Calculated properties

amorphous SiO2 with 4.1 OH per nm², band of the O-H stretch of hydrogen-bonded OH bonded to Si (the higher in wavenumber of 2 such; one mode per cell) at the reacting site before the step O-H* + O-SiH3* → (O)2SiH2* + H2 (earlier: SiH3(NiPr2) binds at O-H and loses NiPr2 as HNiPr2), 1.5 nm² cell by r2SCAN+rVV10 (remark: one small patch, and a learned potential made the glass) -> ⟨d⟩ of the stretching bonds 0.968 Å, Cartesian interatomic force constant along the bond 46.3 eV/Å², hydrogen-to-oxygen distance in the hydrogen bond 2.00 Å
H/Si(111) at 1 ML coverage (one H atop each surface Si), band of the antisymmetric Mo-O stretch of O bonded to Mo (one mode per cell) at the reacting site after the step Si-H* + MoO2Cl2 → Si-MoO2Cl* + HCl, cell area 1.2 nm² by rev-vdW-DF2 (remark: the product may have lower forms) -> ⟨d⟩ of the stretching bonds 1.700 Å
β-Si3N4(0001) with 6.0 NH2 and 6.0 NH per nm², band of the C-H stretch of CH3 bonded to N (the 3rd highest in wavenumber of 4 such; one mode per cell) at the reacting site after the step N-H* + Hf(NEtMe)4 → N-Hf(NEtMe)3* + HNEtMe, 1.5 nm² cell by rev-vdW-DF2 (remark: the product may have lower forms) -> ⟨d⟩ of the stretching bonds 1.108 Å
Ge(100)-(2×1), with one OH and one H on each dimer, and every OH on the same side of the row, band of the symmetric Mo-O stretch of O bonded to Mo (one mode per cell) at the reacting site after the step O-H* + MoO2Cl2 → O-MoO2Cl* + HCl, 1.3 nm² cell by r2SCAN+rVV10 (remark: the product may have lower forms) -> ⟨d⟩ of the stretching bonds 1.690 Å, Cartesian interatomic force constant along the bond 47.3 eV/Å²
chlorinated α-Al2O3(0001), with 5.1 terminal Cl and 5.1 bridging OH per nm², band of the O-H stretch of OH bonded to three Al (7 modes per cell), 1.4 nm² cell by rev-vdW-DF2 -> ⟨d⟩ of the stretching bonds 0.985 Å